Computed values

We ran DFT (r2SCAN) on vacancy-mediated scandium diffusion in orthorhombic TiSi in No. 62 (on Ti's site, paired with a vacancy of Ti, axes b < c < a) (remark: this method missed its lab check) and found that its activation energy of diffusion at a fixed vacancy concentration is 3.17 eV.

When vacancy-mediated potassium diffusion in cubic Mo3Si in No. 223 (on Mo's site, paired with a vacancy of Mo) is calculated with RPBE on r2SCAN geometries (remark: the same calculation in r2SCAN missed its lab check), the activation energy of diffusion at a fixed vacancy concentration is 1.75 eV.